| crystal | space group | functional | remark | E_mix (ref. LaPt2Au and LaPt2Cu, both P4/mmm) [meV atom⁻¹] |
|---|---|---|---|---|
| La3Pt6CuAu2 | No. 12 | BEEF-vdW | doubtful: it includes the strain energy of another functional's geometry | 2.663 |